Computed values

At the EAM (force field) level, Co4CuAl5 (R-3m) (+1% biaxial strain in the (0001) plane) shows a strain-induced change in total energy of 1.814 meV atom⁻¹ and a mean in-plane stress σ_∥ (positive = tensile) of 2.147 GPa.
According to DFT (r2SCAN), N-niobia (ε_biax = -2.4% in the (001) plane) (remark: doubtful: the cell isn't fully relaxed) has a strain-induced change in total energy of 20.25 meV atom⁻¹ and a mean in-plane stress σ_∥ (positive = tensile) of -9.538 GPa.
According to DFT-PBEsol, ZnSnAsP (I212121) (+3.6% uniaxial strain along [100]) has a strain-induced change in total energy of 6.067 meV atom⁻¹ and a uniaxial normal stress (compression negative) of 2.424 GPa.
At the PET-OMat-S (machine-learned potential) level, V6AlGa (No. 115) (ε_biax = -1.5% in the (001) plane) (remark: doubtful: this method may have relaxed the cell to another structure than the given one) shows a strain-induced change in total energy of 5.702 meV atom⁻¹ and a mean in-plane stress σ_∥ (positive = tensile) of -4.670 GPa.